r2SCAN gives H_i near the interfaces of HfO2 with a SiO2 interlayer on Si(001) (in amorphous HfO2, 2.0 Å away from interface 3, the second interface between SiO2 and HfO2, in charge state +1 bonded to 1 O, in charge state -1 to 2 Hf) (remark: one site in one model; its depth differs with its charge; the same calculation in HSE06 missed its lab check) a +1/-1 trap level above the silicon valence band edge of 0.07 eV.